{"compound": "tetragonal Ba4BiTe2Br", "space_group": "I4/mmm", "method": "PET-OMat-S (machine-learned potential)", "elastic stiffness coefficient c44 [GPa]": 9.44, "polycrystalline Poisson's ratio ν (Hill average)": 0.258, "polycrystalline longitudinal sound velocity [km/s]": 2.923, "transverse acoustic velocity v_T in polycrystalline form [km/s]": 1.668, "θ_D^el [K]": 155.9}
{"compound": "tetragonal Hf4PbSiAs6", "space_group": "I-42m", "method": "rMS-RPBEl", "average DOS within approximately ±0.4 eV of the Fermi level [states/eV per atom]": 0.383}
{"compound": "cubic ordered Hf0.75Zr0.25C", "space_group": "Pm-3m", "method": "LAK", "cell volume per atom [A^3/atom]": 12.8}
{"compound": "monoclinic SnGe5SiC", "space_group": "Pm", "method": "PET-OMAD-S (machine-learned potential)", "formation enthalpy [eV atom⁻¹]": 0.23}